DFT results

zirconium disulphide (ZrS2), 2D sheet, +2.4% in-plane uniaxial strain perpendicular to the shortest lattice vector | MACE-MPA-0 (machine-learned potential) (remark: without LO-TO splitting) | highest zone-center phonon 306 cm⁻¹